Simulation summary

compound & space group & theory & remark & energy of mixing from CsTlI2 and CsInI2 in the P-3m1 structure [meV/atom] \\
\hline
Cs4I8InTl3 & P-3m1, trigonal & GGA-PBEsol & doubtful: it includes the strain energy of another functional's geometry & 0.063 \\
Cs2TlInI4 & P2/m & PET-OMAD-S (machine-learned potential) & - & -0.365 \\